crystal	symmetry	method	remark	ΔE_mix vs. Cmce P and Cmce As [meV per atom]
As₅P₃	P1, triclinic	HSE06+D3(BJ)	doubtful: it includes the strain energy of another functional's geometry	41.23